{"formula": "hcp Fe", "sg": "P63/mmc", "case": "(0001) surface, 5.8 Å film", "xc": "LDA", "remark": "doubtful", "electronic density of states near the Fermi level (within about 0.2 eV) [states/eV per atom]": 1.218}